Formula; Symmetry; Case; Method; Net moment [μB/atom]
LiCo3Fe3Si3Ge; R3m; -; DFT-PBE; 0.53
Fe2AsI; P4mm, tetragonal; nanosheet, 4 layers; DFT (LDA); 1.25